First-principles data

La4P2O3 in P-6m2; DFT-PBEsol; V/N 21.3 Å3/atom
Nb3VO8 in Cmmm, -3% uniaxial strain along [010], other dimensions held; DFT-r2SCAN (remark: not the ground state; doubtful: the result may have an error that comes from the set-up or the analysis); largest atomic spin magnetic moment 1.676 μ_B
Ba8Sb2AsP in Amm2, no. 38; DFT-PBE; calculated band-gap energy 0.00 eV
CdMgSSe in R3m, no. 160, uniaxial [0001] strain of +2.4%, laterally clamped; GLLB-SC; calculated minimum vertical band gap 3.123 eV
Ga3NSb2 in I-4m2, no. 119; DFT-PBEsol; mass density 5.950 g cm⁻³; average nearest-neighbor distance ⟨dNN⟩ 2.347 Å; a-axis length 3.901 Å; c 17.12 Å; average distance from the N site to its 4 nearest neighbors 2.128 Å
β-tridymite SiO2 in P63/mmc, +0.8% biaxial strain in the (10-10) plane; DFT-r2SCAN; calculated band-gap energy 5.99 eV; vs experiment: unstrained SiO2 (phase not stated): band gap 9.0 eV (300 K)
NiPd in R-3m, no. 166, under uniaxial strain of -0.5% in the [11-20] direction; DFT-PBE; density of states N(E) averaged over approximately EF ± 0.2 eV 1.626 states/eV per atom; avg. Fermi velocity vF 2.799 10⁵ m/s; spin polarisation of the electronic states near the Fermi level -77.64 %; largest atomic spin magnetic moment 0.802 μ_B; E_strained − E_unstrained 0.223 meV per atom; longitudinal stress in uniaxial tension (+) or compression (−) -0.957 GPa
CdI2-type SiS2; PBE+D3(BJ); mass density 2.876 g cm⁻³; average nearest-neighbor distance ⟨dNN⟩ 2.304 Å; a-axis length 3.268 Å; c 5.756 Å; minimum distance from Si to any other atom 2.304 Å; vs experiment: SiS2 (Ibam): density 2020 kg/m³ (298 K)